LAK ΔSCF on r2SCAN geometries run on amorphous InGaZnO4 generated with a cooling rate of 270 K/ps, O atom (of a hydroxyl; neighbours In at 2.12 Å (which has 6 O), In at 2.30 Å (6 O), In at 2.41 Å (4 O); H at 1.022 Å; 1.02 Å from the defect) at interstitial H (charge -1; as a hydroxyl; nearest metals Zn at 2.6 Å, In at 2.7 Å, In at 2.7 Å, In at 2.7 Å and In at 2.9 Å) (remark: a learned potential made the glass; it may ionize in a larger cell; metals trap two of the electrons, and in HSE06 such forms are almost never as stable as charge +1; without the cell's charged background, about 0.2 eV higher per unit of positive charge) finished: O 1s binding energy relative to the average for oxygen in the defect-free film = 0.55 eV